Computed values

CuVO3 (#63)
functional: DFT-r2SCAN
remark: without LO-TO splitting
highest zone-center phonon frequency: 990 cm-1